Computed values

Task: estimate the transition-state theory on rev-vdW-DF2//r²SCAN+rVV10 result for bis(ethylcyclopentadienyl)ruthenium adsorbed on a full inhibitor layer of 1,2,4-triazole (bound by triazole → C2H2N3* + ½ H2; 5.4 per nm²), less one molecule per cell, on bare Cu(111) (1.48 nm² cell, gas at 10 Pa) (remark: not checked against measurements; with estimated vibrations).
Answer: log10 of the equilibrium fractional coverage by the intact molecule at 250 °C, ignoring reactions -8.7

Task: estimate the rev-vdW-DF2//r²SCAN+rVV10 result for the reaction O-[C3H9Si]* + Hf(NO3)4 → O-Hf(NO3)3* + [C3H9Si]NO3 at a full inhibitor layer of (dimethylamino)trimethylsilane (bound by SiMe3(NMe2) + H* → SiC3H9* + C2H7N; 2.5 per nm²) on amorphous HfO₂ surface bearing 6.7 OH groups per nm² (1.19 nm² periodic slab model) (remark: not checked against measurements; one patch of a glass that a learned potential made).
Answer: transition-state energy relative to the separated reactants 1.42 eV, activation energy from the adsorbed state 1.98 eV, energy change of reaction from isolated reactants to adsorbed products 0.14 eV and reaction energy between isolated reactants and isolated products -0.57 eV

Task: estimate the r²SCAN+rVV10 result for tris(tert-butoxy)(hydroxy)silane adsorbed on a full inhibitor layer of aniline (bound by aniline → C6H6N* + ½ H2; 1.9 per nm²) on clean (0001) facet of Ru (1.57 nm² periodic slab model) (remark: not checked against measurements).
Answer: ΔE_ads for the molecularly adsorbed state (negative = stable) -1.57 eV

Q: What does transition-state theory on optB88-vdW//r²SCAN+rVV10 give for the reaction C8H17S* + H2 → OctSH + H* at a full inhibitor layer of 1-octanethiol (bound by OctSH → C8H17S* + ½ H2; 5.9 per nm²) on clean (110) facet of Mo (1.54 nm² supercell, gas pressure 10 Pa) (remark: r2SCAN+rVV10 missed its lab check on layers' densities and losses)?
A: The Arrhenius activation energy for desorption of the gaseous product at 250 °C is 2.75 eV and the decadic logarithm of the rate constant for release of the gaseous product from the surface in s⁻¹ at 250 °C is -5.2.

Task: estimate the rev-vdW-DF2//r²SCAN+rVV10 result for the reaction SiH3(NSi2H6) → SiH2(NSi2H6)* + H* at a full inhibitor layer of aniline (bound by aniline → C6H6N* + ½ H2; 4.5 per nm²) on pristine (100) surface of TiN (1.78 nm² periodic slab model) (remark: not checked against measurements).
Answer: transition-state energy relative to the separated reactants 1.58 eV, change in transition-state energy on inhibition, inhibited minus uninhibited, most favourable site on each surface 2.06 eV and energy change of reaction from isolated reactants to adsorbed products 1.55 eV

Q: What does transition-state theory on r²SCAN+rVV10 give for the reaction C5H7O2* + H2 → Hacac + H* at a full inhibitor layer of acetylacetone (enol) (bound by Hacac → C5H7O2* + ½ H2; 2.7 per nm²) on clean (0001) facet of Co (1.47 nm² supercell, gas pressure 10 Pa) (remark: this method missed its lab check on layers' densities and losses; the loss may only thin the layer)?
A: The log10 of the net turnover frequency in s⁻¹ at 150 °C, neglecting competing reactions is -10.9, the log10 of the net turnover frequency in s⁻¹ at 250 °C, neglecting competing reactions is -8.3, the log10 of the net turnover frequency in s⁻¹ at 350 °C, neglecting competing reactions is -6.5 and the log10 of the net turnover frequency in s⁻¹ at 450 °C, neglecting competing reactions is -5.2.

Task: estimate the HSE06-D3(BJ)//r²SCAN+rVV10 result for the reaction O-H* + SiH2I2 → O-SiH2I* + HI at a full inhibitor layer of (dimethylamino)trimethylsilane (bound by SiMe3(NMe2) + H* → SiC3H9* + C2H7N; 2.8 per nm²) on amorphous SiO₂ surface bearing 4.1 OH groups per nm² (1.45 nm² periodic slab model) (remark: not checked against measurements; one patch of a glass that a learned potential made; the slab has a lower form).
Answer: transition-state energy relative to the separated reactants 0.96 eV, activation energy from the adsorbed state 1.57 eV, change in transition-state energy on inhibition, inhibited minus uninhibited, most favourable site on each surface 0.87 eV, energy change of reaction from isolated reactants to adsorbed products -0.50 eV and reaction energy between isolated reactants and isolated products -0.18 eV

Task: estimate the HSE06-D3(BJ)//r²SCAN+rVV10 result for the reaction Ru(tmm)(CO)3 → Ru(tmm)(CO)2* + CO (Ru(tmm)(CO)3 = tricarbonyl(trimethylenemethane)ruthenium) at a full inhibitor layer of (dimethylamino)trimethylsilane (bound by SiMe3(NMe2) → SiMe3(NMe2)*; 0.9 per nm²) on amorphous Al2O3 with 7.2 F per nm² (1.11 nm² cell) (remark: not checked against measurements; one patch of a glass that a learned potential made; the slab has a lower form).
Answer: transition-state energy relative to the separated reactants 0.94 eV, activation energy from the adsorbed state 1.85 eV, change in transition-state energy on inhibition, inhibited minus uninhibited, most favourable site on each surface 0.32 eV, energy change of reaction from isolated reactants to adsorbed products 0.76 eV and reaction energy between isolated reactants and isolated products 0.98 eV

Task: estimate the transition-state theory on r²SCAN+rVV10 result for the reaction [C4H9S]* + Mo(NMe2)4 → NMe2* + [C4H9S]Mo(NMe2)3 (Mo(NMe2)4 = tetrakis(dimethylamido)molybdenum) at a full inhibitor layer of butanethiol (bound by BuSH → C4H9S* + ½ H2; 6.1 per nm²), less one molecule per cell, on bare W(110) (1.48 nm² cell, gas at 10 Pa) (remark: not checked against measurements; from a constrained structure, not a true saddle; the reference layer relaxed to a lower form; with estimated vibrations).
Answer: log10 A (s⁻¹), reaction from the adsorbed state, 250 °C 8.6 and log10 of the forward rate constant from the adsorbed state (s⁻¹) at 250 °C -42.5

Q: What does HSE06-D3(BJ)//r²SCAN+rVV10 give for the reaction O-H* + Ru(dmbd)(CO)3 → O-Ru(CO)3(dmbd·H)* (Ru(dmbd)(CO)3 = tricarbonyl(2,3-dimethylbutadiene)ruthenium) on OH/H-terminated Si(100)-(2×1) (one of each per dimer, all OH on the same side of the dimer row) (1.18 nm² periodic slab model) (remark: r2SCAN+rVV10 missed its lab check on barriers; the saddle may be that of another motion)?
A: The activation energy from the adsorbed state is 1.36 eV and the transition-state energy relative to the separated reactants is 0.63 eV.

Q: What does r²SCAN+rVV10 give for MoCl5 adsorbed on β-Si₃N₄(0001) with Si-H and NH surface densities of 6.0 and 6.0 nm⁻² (1.50 nm² periodic slab model) (remark: not checked against measurements; includes a rearrangement of the surface; the adsorbed molecule has a nearly broken bond)?
A: The ΔE_ads for the molecularly adsorbed state (negative = stable) is -1.04 eV.